compound, space group, theory, result
LiBaCl₃, Pm3̄m, r2SCAN, mean atoms-in-molecules (AIM) charge on Li 0.90 e; mean atoms-in-molecules (AIM) charge on Ba 1.67 e; mean atoms-in-molecules (AIM) charge on Cl -0.86 e
BaSrMnS₃, Pnma, r2SCAN+rVV10, max. atomic-sphere spin moment ms 4.08 μ_B; min E(other magnetic orders) − min E(altermagnetic orders) -51 meV per magnetic atom
Ag₂HgF₆, P1̄, HSE06, calculated VBM–CBM gap 2.60 eV
Zr₄InN₂, Cmcm, r2SCAN, nearest-neighbour Zr–N distance 2.27 angstrom; nearest-neighbour Zr–In distance 2.85 angstrom
CaAcPH₂, Cmcm, r2SCAN, E(VB) − E(VB−1) 0.45 eV
Y₅SiTe₄, I4/m, r2SCAN+rVV10, colour parameter L* 61; redness (a*) -2; b* (CIELAB color) 1; chroma C* 3
Mn₂Pt₃Cu, Pmmm, r2SCAN, ⟨V_Bader⟩(Mn) 10.0 Å^3; ⟨V_Bader⟩(Pt) 18.4 Å^3; ⟨V_Bader⟩(Cu) 10.6 Å^3
FeNi14Si, P4/mmm, r2SCAN, ⟨V_Bader⟩(Fe) 9.9 Å^3; ⟨V_Bader⟩(Ni) 10.6 Å^3; ⟨V_Bader⟩(Si) 11.0 Å^3
Ac₂TlIn, Fm3̄m, r2SCAN, ⟨V_Bader⟩(Ac) 30.7 Å^3; ⟨V_Bader⟩(Tl) 38.8 Å^3; ⟨V_Bader⟩(In) 39.5 Å^3
CrMoSe₂S₂, P6̄m2, r2SCAN+rVV10 shifted to the HSE06 gap, n⊥c (λ = 589 nm) 4.32; refractive index n in the crystallographic c direction at λ = 589 nm 3.55
Na₃Bi₂UTe₆, C2/m, r2SCAN+rVV10 shifted to the HSE06 gap, "calculated absorption onset relative to the band gap 0.13 eV; E_onset (direct absorption, α = 10/μm) 3.22 eV; absorption coefficient at 589 nm from direct transitions 6.6 per μm; ideal solar cell efficiency for a 0.5 μm thick absorber with direct absorption only 26.0 %"
CuOsF₆, P3̄1c, HSE06, calculated Eg^dir 0.50 eV